Computed values

Q: What does DFT-PBE give for sinoite (Si2N2O)?
A: The computed band gap is 4.88 eV.

Q: What does rVV10 give for hexagonal BiTeCl (P63mc) (+1.5% axial strain in the [0001] direction) (remark: without LO-TO splitting)?
A: The highest zone-center phonon is 186 cm⁻¹.